Simulation summary

crystal	symmetry	functional	rigidity modulus [GPa]	tensile modulus [GPa]	observed
Tl2In10Sn3Te19	C2	r2SCAN+rVV10	11	28	-
HgAl2SiAs4	P-42m, No. 111	r2SCAN+rVV10	38	97	-
Sc8O7	P4332	r2SCAN	82	213	-
NaCaTi2W2Co4GeAs5	Pm, No. 6	r2SCAN	54	139	-
Sr3Fe2Nb4O11	P4/mmm, No. 123	r2SCAN	94	240	-
Hf3ZrC4	Cmmm, No. 65	r2SCAN	190	451	-
Hg2VO3	C2/m, No. 12	r2SCAN	11	31	-
SrTaN2	R-3m, No. 166	r2SCAN	139	337	-
Pb4Lu2O7	Iba2, No. 45	r2SCAN	15	38	-
BaPb2Co3Ge3O12	P6_3, No. 173	r2SCAN+U	23	62	-
LaPtO	Cmcm, No. 63	LDA	37	99	-
B20 NiSi	-	r2SCAN	45	125	NiSi (Pnma): Young's modulus = 132 GPa (average in polycrystalline thin film)
Ca3La2C10	Immm	r2SCAN	32	85	-
CsFeO4	Pnma, No. 62	r2SCAN+U	6	17	-
Cu3GeTa2NbO11	C2/c, No. 15	r2SCAN+U	58	160	-
Fe6Si6H	P2_1, No. 4	r2SCAN	133	332	-